DFT results

formula  symmetry  method  density of states within about 0.2 eV of the Fermi level [states/eV per atom]  mean Fermi velocity [10⁵ m/s]
orthorhombic tungsten titanium carbide WTiC₂  Pmm2, orthorhombic  r²SCAN  0.737  2.815